First-principles data

Task: estimate the r2SCAN+rVV10 result for NiGaTe (R-3m).
Answer: exfoliation energy normalised by in-plane area 32.4 meV/Å², E_exf per atom 74 meV per atom, N(E_F) of the monolayer 0.37 per eV per atom, Φ_monolayer 4.71 eV and monolayer thickness excluding van der Waals radii 5.55 Å

Task: estimate the r2SCAN+rVV10 result for As3 Ba1 Sn3 (R-3, #148).
Answer: exfoliation energy normalised by in-plane area 46.0 meV/Å², E_exf per atom 139 meV per atom, exfoliation energy E_exf referenced to a more stable stacking sequence 67.3 meV/Å², N(E_F) of the monolayer 0.49 per eV per atom and Φ_monolayer 4.93 eV

Task: estimate the r2SCAN+rVV10 result for K1 Nb1 O4 Tl2 (Pmn2_1, #31).
Answer: exfoliation energy normalised by in-plane area 13.4 meV/Å², E_exf per atom 38 meV per atom, exfoliation energy E_exf referenced to a more stable stacking sequence 18.3 meV/Å² and monolayer ionization potential 5.44 eV

Task: estimate the r2SCAN+rVV10 result for Cr1 Se1 Te1 (P3m1, #156).
Answer: exfoliation energy normalised by in-plane area 23.3 meV/Å², E_exf per atom 88 meV per atom, N(E_F) of the monolayer 0.36 per eV per atom, electrostatic potential step across the monolayer 0.61 eV and net magnetic moment of the monolayer 2.6 μB per formula unit

Q: What does r2SCAN+rVV10 give for GdAt2Br (C2/m)?
A: The exfoliation energy normalised by in-plane area is 10.4 meV/Å², the E_exf per atom is 64 meV per atom, the exfoliation energy E_exf referenced to a more stable stacking sequence is 11.0 meV/Å² and the monolayer ionization potential is 6.44 eV.

Task: estimate the r2SCAN+rVV10 result for As3 Ge1 Si2 (C2/m, #12).
Answer: exfoliation energy normalised by in-plane area 16.9 meV/Å², E_exf per atom 56 meV per atom, monolayer ionization potential 5.65 eV and depth of the monolayer conduction band minimum below the vacuum level 3.64 eV

Q: What does r2SCAN+rVV10 give for Ag1 F12 Nb2 (P-1, #2)?
A: The exfoliation energy normalised by in-plane area is 16.2 meV/Å², the E_exf per atom is 27 meV per atom, the monolayer ionization potential is 9.29 eV and the depth of the monolayer conduction band minimum below the vacuum level is 7.91 eV.

Task: estimate the r2SCAN+rVV10 result for C14H6Ag2N2NiO10 (P-1).
Answer: exfoliation energy normalised by in-plane area 24.7 meV/Å², E_exf per atom 31 meV per atom, monolayer ionization potential 3.83 eV and depth of the monolayer conduction band minimum below the vacuum level 1.81 eV

Task: estimate the r2SCAN+rVV10 result for In2 Mn1 S2 Se2 (R3m, #160).
Answer: exfoliation energy normalised by in-plane area 30.9 meV/Å², E_exf per atom 62 meV per atom, N(E_F) of the monolayer 0.15 per eV per atom, single-layer band overlap 0.32 eV and electrostatic potential step across the monolayer 1.94 eV

Q: What does r2SCAN+rVV10 give for Pd1 Te2 (Cmc2_1, #36)?
A: The exfoliation energy normalised by in-plane area is 32.7 meV/Å², the E_exf per atom is 152 meV per atom and the monolayer ionization potential is 4.73 eV.

Q: What does r2SCAN+rVV10 give for Se1 Te1 Ti1 (P2/m, #10)?
A: The exfoliation energy normalised by in-plane area is 21.4 meV/Å², the E_exf per atom is 82 meV per atom, the N(E_F) of the monolayer is 0.30 per eV per atom, the single-layer band overlap is 0.55 eV and the Φ_monolayer is 5.12 eV.

Task: estimate the r2SCAN+rVV10 result for Ac2CdBr8 (C2/m).
Answer: exfoliation energy normalised by in-plane area 11.3 meV/Å², E_exf per atom 57 meV per atom and exfoliation energy E_exf referenced to a more stable stacking sequence 12.5 meV/Å²

Task: estimate the r2SCAN+rVV10 result for Ba2 Ni1 Rh1 (R3m, #160).
Answer: exfoliation energy normalised by in-plane area 37.2 meV/Å², E_exf per atom 146 meV per atom, N(E_F) of the monolayer 0.64 per eV per atom, Φ_monolayer 2.80 eV and net magnetic moment of the monolayer 0.55 μB per formula unit

Task: estimate the r2SCAN+rVV10 result for KSnH (P21/m).
Answer: exfoliation energy normalised by in-plane area 24.4 meV/Å², E_exf per atom 100 meV per atom and monolayer ionization potential 2.79 eV

Task: estimate the r2SCAN+rVV10 result for GaTe (R3m).
Answer: exfoliation energy normalised by in-plane area 14.8 meV/Å², E_exf per atom 53 meV per atom and monolayer ionization potential 5.53 eV

Q: What does r2SCAN+rVV10 give for In2ZrI6 (R-3)?
A: The exfoliation energy normalised by in-plane area is 12.6 meV/Å², the E_exf per atom is 79 meV per atom and the monolayer ionization potential is 5.69 eV.